Ge1 Ir1 Mg1 (100) in #129, film thickness 12.2 Å; LDA+SOC (remark: doubtful: it includes the strain energy of another functional's geometry); surface formation energy: 1.49 J m⁻²
Ru4Ni3 in C2/m, (001) surface, 15.2 Å film; MACE-MPA-0 (machine-learned potential); surface formation energy: 2.67 J m⁻²
TiWB2 in Pmc21, (010) surface, 4.5 Å film; PET-OMAD-S (machine-learned potential); surface formation energy: 3.87 J m⁻²
Pd4 Sn1 (100) in #43, film thickness 4.8 Å; r2SCAN (remark: doubtful: the cells may differ in a second way, such as a distortion that only some of them made, so their differences needn't come from the stated change); surface formation energy: 1.19 J m⁻²